Calculated properties

| compound | system | functional | remark | result |
|---|---|---|---|---|
| hydroxylated wz-ZnO(0001) (5.6 μ-OH nm⁻²) | surface Zn atom (bonded to 3 O, and to O of the adsorbate; 1.3 Å below the adsorbate-free surface's top heavy atom; one of 2 alike) beside the adsorbed product of the step OH* + H2O2 → OOH* + H2O, surface concentration Γ = 0.92 nm⁻² | HSE06 ΔSCF on r²SCAN+rVV10 geometries | the slab has an unscreened polarization field; the slab's own field lowers the top's lines by roughly 0.2 eV against the substrate's; the product may have lower forms | core-level Zn 2p3/2 binding-energy shift (relative to the substrate's own line) 0.16 eV |
| β-Si3N4(10-10) with 4.5 NH2 and 4.5 NH per nm² | Zn atom (bonded to 2 C, and to N of the surface) of intact adsorbed ZnEt2, coverage 0.76 per nm² | HSE06 ΔSCF on r²SCAN+rVV10 geometries | not checked against measurements | core-level Zn 2p3/2 binding-energy shift (relative to Zn bonded to 2 C in gaseous ZnEt2) -2.76 eV |